{"formula": "gallium antimonide", "sg": "P4_2/mnm", "xc": "PBEsol", "ΔH_f [eV per atom]": -0.04, "experiment": "GaSb (F-43m): formation enthalpy = -41.8 kJ/mol (298 K)"}
{"formula": "ScSbO4", "sg": "P2/c", "xc": "PBEsol", "calculated VBM–CBM gap [eV]": 2.87}
{"formula": "Cd3BeSe2Te2", "sg": "Pmm2", "xc": "vdW-DF3-opt2", "calculated E_g (direct) [eV]": 0.533}
{"formula": "Hf4ZrS9Te", "sg": "P3m1", "case": "+3% uniaxial strain along [11-20]", "xc": "r2SCAN+SOC", "density of states within about 0.4 eV of the Fermi energy [states/eV per atom]": 0.182}
{"formula": "Na2ThAs2", "sg": "P-3m1", "case": "+2.4% biaxial strain in the (11-20) plane", "xc": "r2SCAN", "energy relative to the unstrained structure [meV/atom]": 8.304, "mean in-plane stress σ_∥ (positive = tensile) [GPa]": 2.001}
{"formula": "Au3VSSe3", "sg": "R3m", "xc": "HSE06", "average volume per atom [Å^3/atom]": 27.1}
{"formula": "LiAgO", "sg": "F-43m", "xc": "r2SCAN+D3(BJ)", "remark": "doubtful: it includes the strain energy of another functional's geometry", "mixing energy relative to Li2O and Ag2O in the Fm-3m structure [meV/atom]": 220.6}
{"formula": "iron cobalt boride (FeCoB2)", "sg": "Imm2", "case": "on the lattice of FeRuB2", "xc": "HSE06", "density of states within about 0.2 eV of the Fermi energy [states/eV per atom]": 0.163, "spin polarization near E_F [%]": 93.64, "maximum atom-resolved spin moment [Bohr magnetons]": 2.193}